Q: What does DFT-LDA give for Bi<sub>4</sub>O<sub>4</sub>TeSe (Cmmm, orthorhombic)?
A: The volume is 19 Å3/atom.

Q: What does r2SCAN-L give for HfTi<sub>2</sub>Rh<sub>2</sub>NiAl<sub>3</sub> (Amm2, orthorhombic)?
A: The volume is 15 Å3/atom.

Task: estimate the BEEF-vdW result for Y<sub>2</sub>ZrC<sub>3</sub> (I4/mmm, tetragonal).
Answer: volume 15 Å3/atom

Q: What does r2SCAN meta-GGA give for ZrNbCGe (P-3m1, trigonal)?
A: The volume is 15 Å3/atom.